Calculated properties

- monoclinic Sc<sub>8</sub>CoCu<sub>2</sub> in C2/m: r2SCAN n(Sc 3d) per atom summed over filled states 1.9, occupied Sc 3d band center relative to the Fermi level -1.28 eV, n(Co 3d) per atom summed over filled states 7.9, occupied Co 3d band center relative to the Fermi level -2.01 eV, n(Cu 3d) per atom summed over filled states 9.6, occupied Cu 3d band center relative to the Fermi level -3.47 eV
- Cs2PbCl6 in Fm-3m: r2SCAN+rVV10 n(Cs 5p) per atom summed over filled states 6.0, Cs 5p-band center vs. VBM (occupied states) -5.59 eV, n(Pb 6s) per atom summed over filled states 1.3, Pb 6s-band center vs. VBM (occupied states) -7.51 eV, n(Pb 6p) per atom summed over filled states 1.7, n(Cl 3p) per atom summed over filled states 5.5
- monoclinic SrBiO<sub>2</sub>(NO<sub>3</sub>) in Cm: r2SCAN n(O 2p) per atom summed over filled states 4.7, O 2p-band center vs. VBM (occupied states) -3.29 eV
- orthorhombic Ba<sub>2</sub>TaAs<sub>3</sub> in Cmcm: r2SCAN+rVV10 n(Ba 5p) per atom summed over filled states 6.0, occupied Ba 5p band center relative to the Fermi level -14.08 eV, n(Ta 5d) per atom summed over filled states 4.1, occupied Ta 5d band center relative to the Fermi level -2.81 eV, n(As 4s) per atom summed over filled states 1.7, occupied As 4s band center relative to the Fermi level -10.86 eV
- Li2N2Pu in P-3m1, no. 164: r2SCAN n(Pu 6d) per atom summed over filled states 1.7, occupied Pu 6d band center relative to the Fermi level -3.57 eV, n(Pu 5f) per atom summed over filled states 5.0, occupied Pu 5f band center relative to the Fermi level -1.69 eV, n(N 2p) per atom summed over filled states 4.1, occupied N 2p band center relative to the Fermi level -3.11 eV
- tetragonal ordered La<sub>4</sub>Sb<sub>2.5</sub>As<sub>0.5</sub> in I-4: r2SCAN+rVV10 n(Sb 5p) per atom summed over filled states 3.6, occupied Sb 5p band center relative to the Fermi level -2.54 eV, n(As 4s) per atom summed over filled states 1.5, occupied As 4s band center relative to the Fermi level -10.61 eV, n(As 4p) per atom summed over filled states 3.7, occupied As 4p band center relative to the Fermi level -2.69 eV
- orthorhombic MgAg<sub>3</sub>Zn<sub>4</sub> in Immm: r2SCAN n(Ag 4d) per atom summed over filled states 9.9, occupied Ag 4d band center relative to the Fermi level -5.52 eV, n(Zn 3d) per atom summed over filled states 10, occupied Zn 3d band center relative to the Fermi level -7.87 eV
- monoclinic ordered AgGa<sub>0.5</sub>Al<sub>1.5</sub> in P2<sub>1</sub>/m: r2SCAN n(Ag 4d) per atom summed over filled states 9.7, occupied Ag 4d band center relative to the Fermi level -5.93 eV, n(Ga 4s) per atom summed over filled states 1.2, occupied Ga 4s band center relative to the Fermi level -6.39 eV, n(Ga 4p) per atom summed over filled states 2.2, occupied Ga 4p band center relative to the Fermi level -3.92 eV
- monoclinic GeIrS in P2<sub>1</sub>/c: r2SCAN n(S 3p) per atom summed over filled states 4.4, S 3p-band center vs. VBM (occupied states) -4.43 eV
- orthorhombic Zr<sub>6</sub>NbRh<sub>5</sub> in Immm: r2SCAN n(Zr 4d) per atom summed over filled states 2.9, occupied Zr 4d band center relative to the Fermi level -2.68 eV, n(Nb 4d) per atom summed over filled states 4.6, occupied Nb 4d band center relative to the Fermi level -1.46 eV, n(Rh 4d) per atom summed over filled states 8.3, occupied Rh 4d band center relative to the Fermi level -3.21 eV
- monoclinic NiInSn<sub>3</sub> in C2/m: r2SCAN n(Ni 3d) per atom summed over filled states 8.9, occupied Ni 3d band center relative to the Fermi level -2.27 eV, n(In 5s) per atom summed over filled states 1.3, occupied In 5s band center relative to the Fermi level -5.24 eV, n(In 5p) per atom summed over filled states 1.9, occupied In 5p band center relative to the Fermi level -4.02 eV
- HfZrRhIr in F-43m: r2SCAN n(Ir 5d) per atom summed over filled states 7.9, occupied Ir 5d band center relative to the Fermi level -3.73 eV
- NaMgF3 in Pnma: r2SCAN n(F 2p) per atom summed over filled states 5.8, F 2p-band center vs. VBM (occupied states) -1.04 eV
- Ta2Nb2C3 in C2/m: r2SCAN n(Ta 5d) per atom summed over filled states 3.8, n(Nb 4d) per atom summed over filled states 4.1, occupied Nb 4d band center relative to the Fermi level -3.45 eV, n(C 2p) per atom summed over filled states 3.3, occupied C 2p band center relative to the Fermi level -4.88 eV
- K2PdVSe4 in Fddd: r2SCAN+rVV10 n(Se 4p) per atom summed over filled states 4.6, occupied Se 4p band center relative to the Fermi level -2.81 eV
- Pd5AgSb in P4/mmm: r2SCAN n(Sb 5p) per atom summed over filled states 3.1, occupied Sb 5p band center relative to the Fermi level -4.35 eV
- monoclinic Sc<sub>2</sub>CuGa<sub>2</sub> in C2/m: r2SCAN n(Ga 4p) per atom summed over filled states 2.7, occupied Ga 4p band center relative to the Fermi level -2.35 eV
- CsCl-type CsI in Pm-3m: r2SCAN+rVV10 n(Cs 5p) per atom summed over filled states 6.0, Cs 5p-band center vs. VBM (occupied states) -7.34 eV, n(I 5p) per atom summed over filled states 5.7, I 5p-band center vs. VBM (occupied states) -0.69 eV
- monoclinic Mg<sub>16</sub>CoAl<sub>12</sub> in Cm: r2SCAN n(Co 3d) per atom summed over filled states 8.2, occupied Co 3d band center relative to the Fermi level -1.46 eV, n(Al 3p) per atom summed over filled states 3.0, occupied Al 3p band center relative to the Fermi level -3.25 eV
- orthorhombic MgPtO<sub>3</sub> in Cmcm: r2SCAN n(Pt 5d) per atom summed over filled states 7.7, Pt 5d-band center vs. VBM (occupied states) -3.80 eV, n(O 2p) per atom summed over filled states 5.0, O 2p-band center vs. VBM (occupied states) -3.74 eV
- NbNiIn in I4mm: r2SCAN n(Nb 4d) per atom summed over filled states 4.3, occupied Nb 4d band center relative to the Fermi level -2.09 eV, n(Ni 3d) per atom summed over filled states 8.8, occupied Ni 3d band center relative to the Fermi level -1.98 eV, n(In 5s) per atom summed over filled states 1.0, occupied In 5s band center relative to the Fermi level -6.52 eV
- cubic Y<sub>2</sub>MgIn in Fm-3m: r2SCAN n(Y 4d) per atom summed over filled states 2.3, occupied Y 4d band center relative to the Fermi level -1.51 eV, n(In 5s) per atom summed over filled states 1.2, occupied In 5s band center relative to the Fermi level -5.88 eV, n(In 5p) per atom summed over filled states 2.8, occupied In 5p band center relative to the Fermi level -1.96 eV
- orthorhombic SrRhGa<sub>4</sub> in Cmcm: r2SCAN n(Rh 4d) per atom summed over filled states 8.4, occupied Rh 4d band center relative to the Fermi level -2.64 eV, n(Ga 4s) per atom summed over filled states 1.2, occupied Ga 4s band center relative to the Fermi level -5.99 eV, n(Ga 4p) per atom summed over filled states 2.1, occupied Ga 4p band center relative to the Fermi level -2.89 eV
- tetragonal Y<sub>2</sub>MnPt<sub>3</sub>Al<sub>4</sub> in P-4m2: r2SCAN n(Al 3p) per atom summed over filled states 2.3, occupied Al 3p band center relative to the Fermi level -3.23 eV
- hexagonal Sr<sub>6</sub>RhGa<sub>2</sub> in P-62m: r2SCAN n(Rh 4d) per atom summed over filled states 9.1, occupied Rh 4d band center relative to the Fermi level -1.72 eV, n(Ga 4s) per atom summed over filled states 1.7, occupied Ga 4s band center relative to the Fermi level -5.56 eV, n(Ga 4p) per atom summed over filled states 3.3, occupied Ga 4p band center relative to the Fermi level -0.85 eV
- orthorhombic Rb<sub>2</sub>MnSnTe<sub>4</sub> in Fddd: r2SCAN+rVV10 n(Rb 4p) per atom summed over filled states 6.0, Rb 4p-band center vs. VBM (occupied states) -11.27 eV, n(Mn 3d) per atom summed over filled states 5.4, Mn 3d-band center vs. VBM (occupied states) -2.90 eV, n(Sn 5s) per atom summed over filled states 1.4, Sn 5s-band center vs. VBM (occupied states) -7.85 eV
- monoclinic CeCoCr<sub>2</sub>O<sub>8</sub> in Cm: r2SCAN+U n(Ce 5d) per atom summed over filled states 1.0, Ce 5d-band center vs. VBM (occupied states) -5.06 eV, n(Ce 4f) per atom summed over filled states 1.2, Ce 4f-band center vs. VBM (occupied states) -0.28 eV, n(Co 3d) per atom summed over filled states 7.1, Co 3d-band center vs. VBM (occupied states) -3.86 eV
- triclinic C<sub>26</sub>H<sub>36</sub>N<sub>2</sub>O<sub>2</sub> in P-1: r2SCAN+rVV10 n(N 2p) per atom summed over filled states 3.4, N 2p-band center vs. VBM (occupied states) -4.37 eV
- monoclinic SrBiAlS<sub>4</sub> in P2<sub>1</sub>/m: r2SCAN+rVV10 n(Bi 6s) per atom summed over filled states 2.0, Bi 6s-band center vs. VBM (occupied states) -9.72 eV, n(Bi 6p) per atom summed over filled states 2.1, n(Al 3p) per atom summed over filled states 1.7, n(S 3p) per atom summed over filled states 4.9, S 3p-band center vs. VBM (occupied states) -1.97 eV
- monoclinic C<sub>3</sub>H<sub>8</sub>N<sub>4</sub>O<sub>2</sub>S in P2<sub>1</sub>/c: r2SCAN+rVV10 n(N 2p) per atom summed over filled states 3.8, N 2p-band center vs. VBM (occupied states) -5.54 eV, n(S 3p) per atom summed over filled states 4.4, S 3p-band center vs. VBM (occupied states) -1.20 eV
- tetragonal BaZrSeS<sub>2</sub> in P4/mmm: r2SCAN+rVV10 n(Ba 5p) per atom summed over filled states 6.0, Ba 5p-band center vs. VBM (occupied states) -13.13 eV, n(Zr 4d) per atom summed over filled states 2.7, n(Se 4p) per atom summed over filled states 4.9, Se 4p-band center vs. VBM (occupied states) -2.30 eV, n(S 3p) per atom summed over filled states 4.9
- monoclinic Zr<sub>3</sub>TiN in C2/m: r2SCAN n(Zr 4d) per atom summed over filled states 3.0, occupied Zr 4d band center relative to the Fermi level -1.41 eV, n(Ti 3d) per atom summed over filled states 2.7, occupied Ti 3d band center relative to the Fermi level -1.51 eV, n(N 2p) per atom summed over filled states 4.1, occupied N 2p band center relative to the Fermi level -5.08 eV